{"compound": "AgBi2O6 (210) surface", "space_group": "P42/mnm, tetragonal", "method": "PBEsol", "surface energy σ [J/m^2]": 0.76}
{"compound": "BaLu2O4 (100) surface", "space_group": "Pnma, orthorhombic", "method": "r2SCAN", "surface energy σ [J/m^2]": 0.99}
{"compound": "SrMgCl4 (112) surface", "space_group": "I41/a, tetragonal", "method": "r²SCAN+rVV10", "surface energy σ [J/m^2]": 0.38}
{"compound": "2H-LiNbSe2 (0001) surface", "space_group": "P63/mmc, hexagonal", "method": "r²SCAN+rVV10", "remark": "may be polar", "surface energy σ [J/m^2]": 1.22}